{"compound": "monoclinic CdIn2Se2Te2", "space_group": "C2", "method": "r2SCAN", "volume per atom [A^3/atom]": 33.0}